First-principles data

r2SCAN+rVV10 gives GeSb2Se2Te2 (R3m) (remark: doubtful: it includes the strain energy of another functional's geometry) a ΔEf of 0.0 eV atom⁻¹.

GGA-PBE gives ordered Y2Al0.5Ga0.5N3 (R3) (remark: doubtful: it includes the strain energy of another functional's geometry) a ΔEf of -1.2 eV atom⁻¹.

SevenNet-0+D3(BJ) (machine-learned potential) predicts that berlinite-type gallium phosphate has a ΔEf of -2.2 eV atom⁻¹. As measured, GaPO4 (P3121) has a formation enthalpy of -1413 kJ/mol (trigonal).

LDA gives AlInGa4N6 (Cm) (remark: doubtful: it includes the strain energy of another functional's geometry) a ΔEf of -0.8 eV atom⁻¹.

rVV10 predicts that ordered InP0.4As0.6 (R3m) (remark: doubtful: it includes the strain energy of another functional's geometry) has a ΔEf of -0.2 eV atom⁻¹.

LDA predicts that Li4Al3GaO8 (C2) (remark: doubtful: it includes the strain energy of another functional's geometry) has a ΔEf of -2.8 eV atom⁻¹.

SevenNet-l3i5 (machine-learned potential) predicts that Hf2VRe3 (P63/mmc) has a ΔEf of -0.4 eV atom⁻¹.

MACE-MPA-0 (machine-learned potential) gives ordered Al0.125In0.125Ga0.75N (P1) a ΔEf of -0.6 eV atom⁻¹.

LDA gives ScInGe2Sb2Te8 (R3m) (remark: doubtful: it includes the strain energy of another functional's geometry) a ΔEf of -0.3 eV atom⁻¹.

RPBE predicts that ordered Cd0.5Zn0.5AlGaO4 (C2/m) (remark: doubtful: it includes the strain energy of another functional's geometry) has a ΔEf of -1.8 eV atom⁻¹.

SevenNet-0+D3(BJ) (machine-learned potential) gives ordered PbZr0.5Ti0.5O3 (Pmm2) a ΔEf of -2.4 eV atom⁻¹.

r²SCAN gives Ag5CuSn2 (Pm) a ΔEf of 0.1 eV atom⁻¹.